Computed values

Formula; Symmetry; Method; Mean distance from the Ni site to its 12 nearest neighbours [Å]
Al7Ni; #12; r2SCAN; 2.740
Cu2Ir2Ni; #12; r2SCAN; 2.566